First-principles data

Compound & Space group & Case & Theory & Remark & Result \\
\hline
interstitial H in amorphous Ga-Zn oxide (Ga:Zn = 1:1) & - & 162-atom sample no. 8 & r2SCAN + transition-state theory & a learned potential made the glass; the activation energy is too high, to judge by measurements & activation energy of diffusion for the defect in the +1 charge state, 100–400 °C 1.00 eV; log10 of the diffusion prefactor in cm²/s (charge +1, 100 to 400 °C) -2.2 \\
gas-phase reaction Mo(Me-amd)3 + NH3 → Mo(NH2)(Me-amd)2 + HMe-amd & - & Me-amd: N,N'-dimethylacetamidinato & ωB97M(2)//PBE0-D3(BJ) & not checked against measurements; the saddle lies below the separated products; the reactants first form a complex; the barrier from the reactants' complex may be much higher & Δ‡H (one step, 298 K, from separated reactants) -14.0 kJ mol⁻¹ \\
Si2N2O & Cmc21 & vacancy of Si, charge -1, spin 1/2, about C1 symmetry, nucleus: O with 2 Si at 1.62 to 1.63 Å, 2.64 Å from the atom with the most spin & PBEsol on HSE06 geometries & this charge is never the stable one & isotropic hyperfine parameter a for ¹⁷O -2.84 MHz; anisotropic ¹⁷O hyperfine coupling constant b (A∥ = a + 2b) -7.57 MHz; ¹⁷O quadrupole coupling constant -4.83 MHz; integrated spin magnetization in the atom's Voronoi volume 0.043 electrons \\
pristine TiN(100) & - & reaction SiMe3(NMe2) → C5H14NSi* + H* (by C-H scission, with the H going to the surface's N; SiMe3(NMe2) = (dimethylamino)trimethylsilane), surface cell area 1.16 nm² & RPBE//r2SCAN+rVV10 & not checked against measurements & reaction energy before product desorption, relative to the separated reactants 1.79 eV \\
monoclinic hafnia & P2$_{1}$/c & Ni$_{\mathrm{i}}$, charge +3, spin 1/2, about C1 symmetry, nucleus: O with 1 Ni at 1.83 Å and 3 Hf at 2.18 to 2.28 Å, 1.83 Å from the atom with the most spin & r2SCAN on HSE06 geometries & in a test radical the isotropic part was over 25% off the all-electron value & isotropic hyperfine parameter a for ¹⁷O -3.44 MHz; anisotropic ¹⁷O hyperfine coupling constant b (A∥ = a + 2b) 3.40 MHz \\
SiO2 & - & recoiling Si atom, α-quartz structure, bonded to 4 O, 180-atom cell at 0 K, kicked along [0.5 0.5 -1 -0.51], 36° from pointing at a bonded neighbour, on a line that passes 0.7 Å from the O atom 3.4 Å ahead, one trajectory after a recoil of 39.1 eV & RPBE on r2SCAN geometries & not checked against measurements & trajectory's peak potential energy above that of the defect-free crystal 27.67 eV \\
MoF$_{2}$(ads) on O-precovered Mo(110) with an O areal density of 6.2 × 10^14 cm⁻² & - & supercell area of 1.12 nm² & rev-vdW-DF2 & the layer rearranges into a higher form than its reference, and a lower one may exist & total net Bader charge summed over the adsorbate atoms -0.67 e; adsorption-induced work function change -0.08 eV; largest harmonic frequency of the adsorbed species 498 cm-1 \\
surface reaction BN_ad → B_ad + N_ad on the Al termination of γ-TiAl(110) & - & - & harmonic transition-state theory on r2SCAN+rVV10//rev-vdW-DF2 & the same calculation in rev-vdW-DF2 missed its lab check on barriers; the slab's lower magnetic state isn't used & decadic logarithm of the forward rate coefficient in s⁻¹ at 200 °C 4.0; decadic logarithm of the forward rate coefficient in s⁻¹ at 300 °C 5.6; decadic logarithm of the forward rate coefficient in s⁻¹ at 400 °C 6.8; log10 of the reverse rate coefficient in s⁻¹ per surface site at 300 °C, for unit coverages of the reacting species 3.4 \\
gas-phase reaction In(OtBu)3 + HF → InF(OtBu)2 + tBuOH & - & - & ωB97M-V//PBE0-D3(BJ) & not checked against measurements & molar enthalpy of reaction, Δ_rH_m, at 298 K -22.8 kJ mol⁻¹; Gibbs free energy change of the reaction at 298 K and 1 bar -37 kJ mol⁻¹; Gibbs free energy change of the reaction at 500 K and 1 bar -49 kJ mol⁻¹; Gibbs free energy change of the reaction at 700 K and 1 bar -61 kJ mol⁻¹ \\
(100) surface of copper carrying 3.9 Cl per nm² on the terrace & - & etch step *CuCl + *Cl → CuCl2(g) (the Cu is an adatom, and takes Cl from the terrace), 1.01 nm² supercell & transition-state theory on rev-vdW-DF2//r2SCAN+rVV10 & not checked against measurements; a higher saddle may lie on the way; the products lie above the transition state & log10 of the rate coefficient for barrier crossing in s⁻¹ at 25 °C 10.5; log10 of the rate coefficient for barrier crossing in s⁻¹ at 250 °C 11.6; log10 of the rate coefficient for barrier crossing in s⁻¹ at 600 °C 12.2 \\
gaseous NiCl2(SMe2) & - & name: dichloro(dimethyl sulfide)nickel & ωB97X-D3(BJ) & - & Ni Hirshfeld charge 0.29 e; net charge on each Cl atom from Hirshfeld population analysis -0.29 e; Hirshfeld charge on the dimethyl sulfide ligand 0.29 e; Hirshfeld atomic spin population of nickel 1.64; Hirshfeld spin density on each chlorine atom 0.12; Hirshfeld spin population on the dimethyl sulfide ligand 0.12 \\
atomic Ti adsorbed on Al-terminated Al3Ti(110) & - & - & RPBE//rev-vdW-DF2 & the same calculation in rev-vdW-DF2 missed its lab check & formation energy with respect to Ti(s) 0.67 eV \\
SiCl$_{3}$N(CH$_{3}$)$_{2}$* dissociation to SiCl$_{2}$N(CH$_{3}$)$_{2}$* + Cl* over the Ru/Si-terminated CsCl-type RuSi(110) slab & - & - & harmonic transition-state theory on r2SCAN+rVV10//rev-vdW-DF2 & the same calculation in rev-vdW-DF2 missed its lab check on barriers & decadic logarithm of the forward rate coefficient in s⁻¹ at 200 °C 1.7; decadic logarithm of the forward rate coefficient in s⁻¹ at 300 °C 3.5; decadic logarithm of the forward rate coefficient in s⁻¹ at 400 °C 4.8; log10 of the reverse rate coefficient in s⁻¹ per surface site at 300 °C, for unit coverages of the reacting species -2.2; reactive sticking coefficient at 300 °C (log10) -6.4 \\
gaseous ZrBr2 & - & name: zirconium dibromide & ωB97X-D3(BJ) & - & zero-point energy 0.037 eV \\
AlH(N(CH$_{3}$)$_{2}$) surface species on Al/Sc-terminated Al$_{3}$Sc(111) & - & - & rev-vdW-DF2 & - & total net Bader charge summed over the adsorbate atoms -0.07 e; ΔΦ$_{ads}$ at an area of 1.16 nm² per adsorbate -0.18 eV; largest harmonic frequency of the adsorbed species 2976 cm-1 \\
an isolated pair of neutral Cs and Hg atoms & - & lowest electronic state found & scalar-relativistic r2SCAN & - & HOMO energy at 2.6 Å -1.69 eV; HOMO energy at 2.8 Å -1.60 eV; HOMO energy at 3 Å -2.16 eV; HOMO energy at 3.25 Å -2.20 eV; HOMO energy at 3.5 Å -2.23 eV; HOMO energy at 3.75 Å -2.27 eV \\
gas-phase dissociative electron attachment e⁻ + BH3(NCMe) → BH2(NCMe) + H⁻ & - & NCMe: acetonitrile & r2SCAN-D4//ωB97X-D3(BJ) & not checked against measurements & thermodynamic threshold (T = 0 K) 2.29 eV \\
perovskite-phase SrTiO$_{3}$ with Sn occupying 4 of the Ti sites in 8 formula units & - & quasi-random site occupation (one cell), zero-stress geometry & r2SCAN+rVV10 & not checked against measurements & ΔE$_{f}$ w.r.t. 0.5 SrTiO$_{3}$ + 0.5 SrSnO$_{3}$ (both perovskite) 40.7 meV per formula unit \\
diamond cubic Si & Fd-3m & interstitial Al, charge +1, no free-carrier scattering, 1e20 defects/cm³, 300 K, relaxation-time approximation & HSE06 (partly with r2SCAN force constants) + T-matrix and Boltzmann transport & the same calculation in r2SCAN missed its lab check on dopants that give free carriers; from a small supercell, whose images affect the defect strongly & frequency at which the cumulative κ$_{L}$ reaches 50% of its total 1.7 THz; phonon mean free path at 50% cumulative thermal conductivity 1600 nm \\
anatase TiO$_{2}$ co-doped with 1 Bi on Ti and 1 F on O sites per 8 formula units & - & lowest-energy arrangement identified, unstressed, Cm, a ≤ b in the ideal anatase setting & r2SCAN+rVV10 & this method missed its lab check; functionals give different space groups; the cell is polar, so this may be a frozen ferroelectric's response & soft TO mode frequency for E ∥ a 258 cm-1; frequency of the b-polarised soft phonon 43 cm-1; frequency of the soft mode polarized along c 110 cm-1; Δε$_{soft}$/ε$_{ion}$ along a 0.13; relative contribution of the soft mode to the lattice dielectric constant along b 0.55; fraction of the c-axis ionic permittivity due to the soft mode 0.10 \\
S-decorated O vacancy near the interface of amorphous SiO$_{2}$ on amorphous InGaZnO$_{4}$ (interface model 2) & - & within non-crystalline InGaZnO$_{4}$, 2.3 Å from interface no. 1 & HSE & one site in one model & total spin moment in charge state +1 1 μ_B; shortest bond length of the S atom, to Ga, charge state +1 2.32 Å; intrinsic atomic orbital charge, S atom, q = +1 -0.26 e; largest Hirshfeld-projected spin on any one atom, an S atom, charge state +1 0.45 μ_B \\
gas-phase dissociative electron attachment e⁻ + BCl3(NHMe2) → BCl3⁻ + HNMe2 & - & - & r2SCAN-D4//ωB97X-D3(BJ) & not checked against measurements & thermodynamic threshold (T = 0 K) 0.64 eV \\
α-aluminum oxide & R$\bar{3}$c & V$_{\mathrm{Al}}$–C$_{\mathrm{Al}}$ center, charge -2, atom: O with 1 C at 1.29 Å and 2 Al at 1.97 to 2.01 Å, 1.3 Å from the defect & r²SCAN & - & net Bader charge on O in the ground state -1.38 e; shift in the QTAIM atomic charge of O from its value in the defect-free crystal 0.29 e \\
a-InGaZnO (In:Ga:Zn = 4:1:1) & - & O atom (bonded to 2 In and 1 Ga; 3.55 Å from the defect) at an O vacancy holding two H (charge +2; as one H on metal and a hydroxyl; the missing O was bonded to 4 In; nearest metals In at 2.1 Å, In at 2.2 Å, In at 2.3 Å, In at 2.7 Å and In at 3.6 Å) & HSE06 on r2SCAN geometries & such values missed their lab check; a learned potential made the glass; includes a lasting rearrangement of the glass & C_Q(¹⁷O) 5.79 MHz \\